First-principles data

compound & space group & method & result \\
\hline
Ba3Ru2O9 & R-3m & r2SCAN & bulk modulus K 105 GPa \\
BaSrCeZrO6 & P-1 & r2SCAN & κL along a at 300 K (BTE, r2SCAN) 1.71 W/(m K); component of the lattice thermal conductivity tensor along b at 300 K (DFT-r2SCAN, BTE) 1.63 W/(m K); lattice contribution to the c-axis thermal conductivity at 300 K from Boltzmann transport theory at the r2SCAN level 1.49 W/(m K); κ-weighted median phonon MFP (r2SCAN, BTE, 300 K) 10.5 nm; r2SCAN-BTE orientationally averaged lattice thermal conductivity at 300 K in the isotopically pure limit 1.61 W/(m K); four-phonon scattering fraction for heat-carrying modes at 300 K from the Boltzmann transport equation with r2SCAN 23.0 % \\